{"compound": "antimony trisulfide", "space_group": "C2/m", "system": "+3% (001) biaxial strain", "method": "PBE+D3(BJ)", "longest distance from Sb to its first shell of neighbours [Å]": 2.848, "strain normal to the (001) plane [%]": -3.565}
{"compound": "GaAl4Sb5", "space_group": "Cm", "system": "-1.2% (100) biaxial strain", "method": "DFT (PBE)", "longest distance from Sb to its first shell of neighbours [Å]": 2.695, "strain normal to the (100) plane [%]": 0.766}